DFT results

Compound & Space group & System & Method & Remark & Result \\
\hline
alpha-Fe2O3 & R-3c & interstitial O & r2SCAN+U & - & binding energy of one added O atom -2.17 eV; volume that one added O atom takes up 6.4 Å³; change of the cell's net moment with one O atom added 0.00 μB; size of the change of volume on adding one O atom 6.37 Å³ \\
LaMg₆Ga₂ & P4/mmm & O at an interstitial site (Oᵢ) & r2SCAN & - & binding energy of one added O atom 4.43 eV; volume that one added O atom takes up -3.2 Å³; change of the cell's net moment with one O atom added 0.00 μB \\
ScNi₄Ge₂ & P4₂/mnm & O at an interstitial site (Oᵢ) & r2SCAN & - & binding energy of one added O atom 1.94 eV; volume that one added O atom takes up 8.0 Å³; change of the cell's net moment with one O atom added 0.00 μB \\
γ-Ni₃₁Si₁₂ & - & O at an interstitial site (Oᵢ) & r2SCAN & - & binding energy of one added O atom 0.17 eV; volume that one added O atom takes up 9.9 Å³; change of the cell's net moment with one O atom added 0.00 μB \\
Sr2CuAl7 & P-4m2 & interstitial O & revTPSS & - & binding energy of one added O atom 4.02 eV; volume that one added O atom takes up 10.1 Å³; change of the cell's net moment with one O atom added 0.00 μB \\
Ca₄Pd₃Cu & Pmm2 & O at an interstitial site (Oᵢ) & r2SCAN & sensitive to the k-mesh & binding energy of one added O atom 4.08 eV \\
PtAs & P-3m1 & O at an interstitial site (Oᵢ) & r2SCAN & with the framework broken & binding energy of one added O atom 0.41 eV \\
Mn4Si7 & P-4c2 & interstitial O & r2SCAN & with the framework broken & binding energy of one added O atom 0.07 eV \\